Computed values

initially bare α-quartz SiO2(0001), closed by siloxane bridges, after replacing 0.7 O per nm² by S, 1.44 nm² surface cell / r2SCAN+rVV10 (remark: from a provisional projection) / mean ICOHP of the intact Si–O back bonds before modification, for surface Si bonded to 1 S of the added atoms -9.06 eV / post-modification mean ICOHP of surviving back bonds to O at surface Si bonded to 1 added S -8.76 eV